[LAK on r2SCAN geometries] InGaZnO4 (amorphous, low density, 4.75 g/cm³), O atom (neighbours Ga at 1.85 Å (which has 4 O), Ga at 1.91 Å (4 O), In at 2.32 Å (6 O); 3.11 Å from the defect) at an O vacancy with one H 4.1 Å away (charge 0; as H on metal; the missing O was bonded to 1 In and 2 Ga; the metals nearest to the vacant site are In at 1.7 Å, Ga at 2.3 Å, Zn at 2.3 Å, Zn at 3.8 Å and Ga at 3.8 Å) (remark: not checked against measurements; a learned potential made the glass; this form is never the stable one in HSE06): ¹⁷O isotropic hfcc = -75.9 MHz, oxygen-17 principal hyperfine parameter A of smallest magnitude = -65.1 MHz, ¹⁷O hyperfine principal value (intermediate in magnitude) = -65.8 MHz, ¹⁷O hyperfine coupling Azz (largest-magnitude principal value) = -96.8 MHz
[HSE06 on r2SCAN geometries] am-Ga2O3, O atom (neighbours Ga at 1.85 Å (which has 4 O), Ga at 1.88 Å (4 O), Ga at 1.88 Å (2 O); 2.6 Å from the defect) at an O vacancy holding one H (charge 0; as H on metal; the missing O was bonded to 3 Ga; nearest metals Ga at 1.9 Å, Ga at 2.2 Å, Ga at 2.3 Å, Ga at 3.0 Å and Ga at 3.5 Å) (remark: not checked against measurements; a learned potential made the glass; this form is never the stable one in HSE06): ¹⁷O isotropic hfcc = -81.0 MHz, oxygen-17 principal hyperfine parameter A of smallest magnitude = -71.0 MHz, ¹⁷O hyperfine principal value (intermediate in magnitude) = -71.0 MHz, ¹⁷O hyperfine coupling Azz (largest-magnitude principal value) = -100 MHz
[HSE06 on r2SCAN geometries] amorphous In-Ga-Zn oxide (In:Ga:Zn = 2:3:1), O atom (neighbours Ga at 1.86 Å (which has 4 O), Ga at 1.95 Å (5 O), In at 2.13 Å (4 O); 3.25 Å from the defect) at an O vacancy holding one H (charge 0; as H on metal; the missing O was bonded to 2 In and 2 Ga; nearest metals Ga at 2.0 Å, Ga at 2.0 Å, In at 2.5 Å, In at 2.5 Å and In at 3.5 Å) (remark: not checked against measurements; a learned potential made the glass; this form is never the stable one in HSE06): ¹⁷O isotropic hfcc = -54.1 MHz, oxygen-17 principal hyperfine parameter A of smallest magnitude = -44.7 MHz, ¹⁷O hyperfine principal value (intermediate in magnitude) = -45.3 MHz, ¹⁷O hyperfine coupling Azz (largest-magnitude principal value) = -72.2 MHz